First-principles data

Formula & Symmetry & Theory & Bulk modulus [GPa] \\
\hline
HfSe2 & R-3m & rev-vdW-DF2 & 33 \\